- Pd3Ga7 (space group Im-3m): LDA N(E) within ~0.4 eV of EF 0.251 states/eV per atom
- Mg14MoGa (space group No. 38): AM05 N(E) within ~0.4 eV of EF 0.543 states/eV per atom